Computed values

Q: What does r2SCAN on HSE06 geometries give for an O self-interstitial in cubic yttrium sesquioxide (charge +1, spin 1/2, about C1 symmetry, nucleus: Y with 7 O at 2.18 to 2.33 Å, 2.31 Å from the atom with the most spin) (remark: the isotropic part lacks core polarization)?
A: The isotropic HFCC of ⁸⁹Y is 2.58 MHz and the axial component b of the ⁸⁹Y hyperfine tensor (where A∥ = a + 2b) is 0.09 MHz.